When an O atom (bonded to 1 In and 3 Zn; 3.75 Å from the defect) at interstitial H (charge -1; as a hydroxyl; nearest metals Zn at 2.3 Å, Zn at 2.3 Å, Zn at 2.6 Å, Zn at 2.7 Å and Zn at 2.9 Å) in amorphous In-Zn mixed oxide with a molar In-to-Zn ratio of 1:5 is calculated with DFT (r2SCAN) (remark: such values missed their lab check; a learned potential made the glass; it may ionize in a larger cell; metals trap two of the electrons, and in HSE06 such forms are almost never as stable as charge +1), the ¹⁷O NMR quadrupolar coupling parameter C_Q is -2.00 MHz and the electric field gradient asymmetry parameter is 0.30. When an O atom (in C2H8AlHfO3; bonded to H, Al and Hf) of the adsorbed product of the step Hf-O-H* + AlMe3 → Hf-O-AlMe2* + CH4 (earlier: HfCl4 binds at O-H and loses Cl as HCl, then H2O replaces the grafted group's Cl with OH, releasing HCl (three times)) on α-cristobalite SiO2(101) with 4.9 single silanols per nm² (coverage 0.61 per nm²) is calculated with HSE06 ΔSCF on r2SCAN+rVV10 geometries (remark: not checked against measurements; the product may have lower forms), the O 1s chemical shift referenced to the oxygen atom bonded to 2 H in the free H2O molecule is -1.10 eV. When reacted NF3 (split into N (on Ta) and 3 × F (on Ta)) on structurally distorted (100)-oriented cubic TaN with a bare surface (0.65 nm⁻² coverage) is calculated with r2SCAN on r2SCAN+rVV10 geometries (remark: the thin slab distorts; the surface is metastable, as it has a lower form; other products may be lower), the Φ_(surface+adsorbate) is 4.23 eV. We ran RPBE//rev-vdW-DF2 on decomposition of adsorbed SiH3SiH2 to adsorbed SiH3 and adsorbed SiH2 on Co/Si-terminated CoSi2(110) (remark: not checked against measurements; a bond is so stretched that an adsorbate may be little more than its pieces) and found that its ΔE_rxn (species adsorbed separately) is -0.06 eV. We ran CCSD(T)//ωB97X-D3(BJ) on the gas-phase dissociative ionization e⁻ + Ga(allyl)Me → GaMe + allyl⁺ + 2 e⁻ (remark: not checked against measurements) and found that its thermodynamic threshold (T = 0 K) is 8.88 eV. We ran HSE06 on r2SCAN geometries on an O atom (bonded to 2 Ga and 1 Zn; 3.46 Å from the defect) at an O vacancy holding one H (charge +1; as H on metal; the missing O was bonded to 1 In and 2 Zn; nearest metals Zn at 1.8 Å, In at 2.2 Å, Zn at 2.9 Å, Ga at 3.1 Å and Ga at 3.2 Å) in amorphous InGaZnO4 of low density (5.24 g/cm³) (remark: such values missed their lab check; a learned potential made the glass) and found that its ¹⁷O NMR quadrupolar coupling parameter C_Q is 6.27 MHz. We ran HSE06 on r2SCAN geometries on an O atom (bonded to 3 Ga; 3.78 Å from the defect) at interstitial H (charge +1; as a hydroxyl; nearest metals Zn at 2.5 Å, In at 2.7 Å, Zn at 2.8 Å, Ga at 3.0 Å and Zn at 3.0 Å) in amorphous InGaZnO_x (In/Ga/Zn molar ratio 1/3/2) (remark: such values missed their lab check; a learned potential made the glass) and found that its ¹⁷O NMR quadrupolar coupling parameter C_Q is 5.27 MHz. When a C atom (bonded to H, O and 2 C) of intact adsorbed iPrOH on Ir(111)-(2×2) with 0.25 ML of O in fcc sites (0.98 nm⁻² coverage) is calculated with r2SCAN ΔSCF on r2SCAN+rVV10 geometries (remark: not checked against measurements), the core-level C 1s binding-energy shift (relative to C bonded to H, O and 2 C in gaseous iPrOH, after adding the adsorbate-free surface's work function) is -0.43 eV, the initial-state part of the C 1s shift (relative to C bonded to H, O and 2 C in gaseous iPrOH, after adding the adsorbate-free surface's work function) is 1.62 eV and the final-state (screening) part of the C 1s shift (relative to C bonded to H, O and 2 C in gaseous iPrOH, after adding the adsorbate-free surface's work function) is -2.05 eV. We ran DFT (r2SCAN) on the H–Ge complex (H_{i}–Ge_{Ga}) in GaN (spin state with total moment 1 μB for defect charge +1 and 0 μB for defect charge 0, metastable form of the defect at charge 0) (remark: one charge is never the lowest (negative U); the pair isn't bound at some charges; such energies were too low in their lab check) and found that its vertical photoionisation energy for electron release from charge state 0 is 1.23 eV and its vertical emission energy for radiative hole capture at charge state 0 is 1.14 eV. We ran one-shot HSE06 on r2SCAN+rVV10 orbitals and geometries on a free-standing (100) film of 6 cation layers cut from monoclinic (P21/c) ZrO2 (with 2 × (O replaced by NH) on each face per 28 Å² cell) (remark: not checked against measurements) and found that its γ_surf (mean of both faces, relative to the crystal and free NH3 and H2O at 0 K) is 2.58 J m⁻², its E_rel w.r.t. bulk monoclinic P21/c, NH3(g) and H2O(g) at 0 K is 742.8 meV per cation and its reaction energy relative to the bare film per O replaced by NH, with NH3 consumed and H2O released (negative if favorable) is 0.823 eV. When a near-interface Ga dangling bond backed by three As, Al2O3 on In0.5Ga0.5As(110) (0.8 Å into In0.5Ga0.5As from interface 2, bottom In0.5Ga0.5As (110) face / Al2O3) is calculated with hybrid DFT (HSE06) (remark: one site in one model; one charge is only metastable; this method failed its lab check on Si and SiC), the trap energy E_T − E_V for the +1/0 transition, with respect to the In0.5Ga0.5As valence band is 1.23 eV and the trap energy E_T − E_V for the 0/-1 transition, with respect to the In0.5Ga0.5As valence band is 1.24 eV. We ran r2SCAN with semicore states on an O atom (bonded to 1 In and 3 Zn at 1.90 to 2.25 Å) in amorphous InGaZnO_x (In/Ga/Zn molar ratio 5/1/6) (quenched structure 2, no defects) (remark: such values missed their lab check; a learned potential made the glass) and found that its ¹⁷O NMR quadrupolar coupling parameter C_Q is -1.38 MHz.